DFT results

| Compound | Symmetry | System | Functional | Remark | Result |
|---|---|---|---|---|---|
| a-In–Ga–Zn–O with cation ratio In:Ga:Zn = 2:3:1 | - | Ga atom (with a share of the trapped electrons; neighbours O at 1.86, 1.91 and 1.92 Å; nearest metal Ga at 2.40 Å; 3.16 Å from the defect) at interstitial H (charge -1; as a hydroxyl; nearest metals Zn at 2.5 Å, Ga at 2.5 Å, Ga at 2.6 Å, Ga at 2.8 Å and Ga at 3.2 Å) | r²SCAN | such values missed their lab check; a learned potential made the glass; metals trap two of the electrons, and in HSE06 such forms are almost never as stable as charge +1 | ⁷¹Ga quadrupolar coupling constant C_Q -26.0 MHz; EFG asymmetry parameter η 0.18 |
| the reaction CH3CH* → CH2CH* + H* on Mo/Si-terminated tetragonal MoSi2(110) | - | - | rev-vdW-DF2 | not checked against measurements | ΔE of reaction with adsorbates at infinite separation 0.16 eV |
| HF on the siloxane-terminated α-quartz SiO2(0001) surface | - | coverage 0.70 per nm², intact | ωB97M-V//r2SCAN+rVV10 | not checked against measurements | adsorption energy, defined as E(adsorbate/surface) − E(surface) − E(free adsorbate) -0.23 eV |
| single Cr atom on a pristine 2D GaSe sheet, one monolayer thick and freestanding | - | - | rev-vdW-DF2 on r2SCAN+rVV10 geometries | the same calculation in r2SCAN+rVV10 missed its lab check | maximum binding energy over all sites, relative to the free atom (positive = bound) 1.60 eV; energy at the penetration transition state, referenced to the free atom -0.62 eV |
| zirconium trialuminide (Al3Zr) | No. 139 | nickel displaced off-center from the zirconium lattice site, D023 structure | PBEsol + defect scattering theory | not checked against measurements | direction-averaged residual resistivity per atomic percent in the dilute limit 48.3 μΩ cm per at.% |
| H atom transfer from adsorbed (CH3)3CNH2 to the Si-terminated (112) surface of tetragonal WSi2, leaving (CH3)3CNH* | - | - | RPBE//rev-vdW-DF2 | - | forward activation barrier from the adsorbed reactant 1.06 eV; transition-state energy referenced to the vapour-phase reactant 0.49 eV |
| wurtzite AlN co-doped with Mg (8.33% of cation sites) and Zr (8.33% of cation sites) | - | (0001) film at +2% biaxial strain, one quasi-random Al40Mg4Zr4N48 cell | GGA-PBEsol | not checked against measurements | unit-cell parameter a 3.246 Å; lattice parameter c 4.917 Å |
| surface step CH3NC(CH3)NCHO* + O* → CH3NC(CH3)NCO* + OH* on the (111) face of copper | - | - | harmonic transition-state theory on r2SCAN+rVV10//rev-vdW-DF2 | the same calculation in rev-vdW-DF2 missed its lab check on barriers | 200 °C forward rate constant per site at unit coverages, log10(k/s⁻¹) -0.3; 300 °C forward rate constant per site at unit coverages, log10(k/s⁻¹) 2.0; 400 °C forward rate constant per site at unit coverages, log10(k/s⁻¹) 3.7; log10 of the reverse rate constant in s⁻¹ at 300 °C, per site at unit coverages 2.0 |